Computed values

When a lithium-on-aluminum substitution complexed with an yttrium-on-aluminum substitution (LiAl–YAl) in aluminium nitride (AlN) (charge state -1, total spin 1/2, point group approx. Cs) is calculated with PBEsol on HSE06 geometries, the total spin population on the Al atoms is 0.03 electrons, the total spin population on the Li atoms is 0.02 electrons, the total spin population on the N atoms is 0.94 electrons and the total spin population on the Y atoms is 0.02 electrons.